Simulation summary

Formula	Symmetry	Case	Theory	Result
Ni2Mn3F10	C2/m	transition: Curie	r2SCAN+U fit to orders, mean field	Curie temperature T<sub>C</sub> in the mean-field approximation (energy-mapping method) 93 K
CoB<sub>2</sub>O<sub>4</sub>	Imm2	-	r2SCAN+U	ρ 4.08 g/cm3; decomposition energy ΔE<sub>d</sub> (compound minus competing phases) 39 meV atom⁻¹
TaKF<sub>6</sub>	Fm-3m	-	r2SCAN	ε<sub>elec</sub> from r2SCAN 1.68
Fe<sub>5</sub>Li<sub>3</sub>S<sub>8</sub>	P-4	element: Fe	r2SCAN+U+V	average linear-response Hubbard U (r2SCAN) 5.42 eV; average metal–ligand intersite Hubbard V from linear response (r2SCAN) 0.46 eV
Ni<sub>4</sub>SrSi<sub>4</sub>	I4/m	-	r2SCAN	net magnetization 0.0 Bohr magnetons per atom
Bi<sub>3</sub>Zr<sub>2</sub>Hf	Cmcm	-	r2SCAN	net magnetization 0.0 Bohr magnetons per atom
BaAg<sub>2</sub>KTe<sub>4</sub>	I4mm	-	r2SCAN+rVV10	ρ 6.11 g/cm3; decomposition energy ΔE<sub>d</sub> (compound minus competing phases) -20 meV atom⁻¹; cohesion energy 3.30 eV/atom; density of states at the Fermi energy 0.24 per eV per atom
CuLiS	P6<sub>3</sub>mc	-	r2SCAN	net magnetization 0.0 Bohr magnetons per atom